{"compound": "a-SiO₂ with a surface OH coverage of 4.1 per nm²", "system": "reaction [C4H7O2]* + Mo(CO)6 → [C4H7O2]Mo(CO)5* + CO at a full inhibitor layer of butanoic acid (bound by nPrCOOH + OH* → C4H7O2* + H2O; 3.4 per nm²), less one molecule per cell,, surface cell area 1.45 nm², p = 10 Pa", "method": "transition-state theory on rev-vdW-DF2//r2SCAN+rVV10", "remark": "not checked against measurements; a higher saddle may lie on the way; an unconfirmed saddle; one patch of a glass that a learned potential made; the slab has a lower form; with estimated vibrations", "Arrhenius activation energy for reaction from the adsorbed state (250 °C) [eV]": 1.27, "common logarithm of the forward reaction rate coefficient (per second, from the adsorbed state) at 250 °C": 0.9, "log10 of the rate constant of the reverse reaction in s⁻¹ at 250 °C": 10.8, "log10 of the reaction probability per surface collision at 250 °C": -10.6}
{"compound": "clean (0001) facet of Ru", "system": "reaction HfCp2Cl2 → Hf(C5H5)2Cl* + Cl* (HfCp2Cl2 = dichlorobis(cyclopentadienyl)hafnium) at a full inhibitor layer of acetylacetone (enol) (bound by Hacac → C5H7O2* + ½ H2; 2.5 per nm²), slab cell with a surface area of 1.57 nm²", "method": "rev-vdW-DF2//r2SCAN+rVV10", "remark": "not checked against measurements; from a constrained structure, not a true saddle; the inhibitors move aside, over an unknown barrier; the top may be a constrained point on the way into the layer", "saddle-point energy relative to the isolated reactants [eV]": 0.09, "activation energy E_a referenced to the adsorbed state [eV]": 0.93, "TS energy on the inhibited surface relative to that on the uninhibited surface, each at its best site [eV]": 1.81}
{"compound": "non-crystalline HfO₂ with 6.7 F atoms per square nanometre", "system": "reaction HfBr* + F* + HBr(g) → HfBr2* + HF(g) at a top Hf atom (originally bonded to 5 F and 1 O), A = 1.19 nm² per surface cell", "method": "HSE06-D3(BJ)//r2SCAN+rVV10", "remark": "not checked against measurements; a state may be metastable; one patch of a glass that a learned potential made; the surface is metastable, as it has a lower form", "reaction energy of ligand uptake [eV]": 0.12}
{"compound": "ZnInGaO₄ (IGZO)", "space_group": "No. 160", "system": "point defect Tiᵢ", "method": "r2SCAN", "remark": "the guest may have taken a host atom's site", "Q_Bader(Ti), q = +4 [e]": 2.27}